Crystal, Symmetry, observed, Functional, Calculated electronic band gap [eV]
PtAl2, I4/mmm, "PtAl2 (Fm-3m): band gap = 0 eV (a metal, no gap)", PBEsol, 0.00
triclinic Se₃S, "P1, triclinic", -, r2SCAN+D3(BJ), 1.64